Computed values

## Mo5Cr4 [I4/mmm]
LDA results
volume per atom: 13.3 Å³/atom

## Nd2MnRhO6 [P21/c]
HSE06 results
remark: 4f levels left out
calculated direct gap Eg^dir: 1.99 eV

## double perovskite Sr2YOsO6
r2SCAN results
volumetric mass density: 6.63 g cm⁻³
E_compound − E_competing phases: -56 meV atom⁻¹
crystal binding energy relative to isolated atoms: 6.04 eV/atom

## fcc cobalt
r2SCAN+rVV10 results
degree of elongation of the equilibrium particle shape: 1
flatness of the crystal's equilibrium form: 1
largest {hkl} Wulff area fraction: 44 %
average surface energy of the equilibrium crystal shape: 2.855 J/m²
formation energy ΔEf for a 5 nm crystallite: 0.241 eV/atom
sphericity (Wulff construction): 0.95
experiment: mean surface energy = 1.95 J/m² (solid-vapour, near melting point)

## trigonal As2 Mg1 O6 [P-31m, trigonal]
HSE06 results
calculated electronic band gap: 5.47 eV

## GdBiS3 [R3c]
r2SCAN+rVV10 results
volumetric mass density: 5.78 g cm⁻³
E_compound − E_competing phases: 59 meV atom⁻¹
crystal binding energy relative to isolated atoms: 4.56 eV/atom

## YIn7Si8O28 [C2]
r2SCANh results
calculated electronic band gap: 4.75 eV

## tetragonal Gd5 Pt2 Sb1 [I4/mcm, tetragonal]
r2SCAN results
volumetric mass density: 10.13 g cm⁻³
E_compound − E_competing phases: 8 meV atom⁻¹
crystal binding energy relative to isolated atoms: 5.29 eV/atom
DOS at EF: 0.87 per eV per atom

## HfBeBi [P4/nmm]
r2SCAN+rVV10 results
volume per atom: 21.2 Å³/atom

## triclinic Cu3 Mo1 P12 Si8 [P1, triclinic]
r2SCAN results
compression modulus: 103 GPa

## trigonal ditantalum nitride (Ta2N) [P-3m1, trigonal]
r2SCAN results
net spin moment: 0.00 Bohr magnetons per atom

## layered hexagonal MgMoN2
r2SCAN results
degree of elongation of the equilibrium particle shape: 1
flatness of the crystal's equilibrium form: 1.01
largest {hkl} Wulff area fraction: 37 %
average surface energy of the equilibrium crystal shape: 2.70 J/m²
formation energy ΔEf for a 5 nm crystallite: -0.861 eV/atom
sphericity (Wulff construction): 0.954